## W6S3O (space group Amm2)
r2SCAN+rVV10 results
density: 12.50 g/cm³
mean distance to the nearest neighbour: 2.426 Å
lattice constant a: 4.007 Å
lattice constant b: 4.005 Å
lattice constant c: 20.12 Å
mean distance from the O site to its 8 nearest neighbours: 2.523 Å

## orthorhombic Pd5Co3 (space group Pmm2, #25)
DFT (PBEsol) results
net moment: 0.90 μB/atom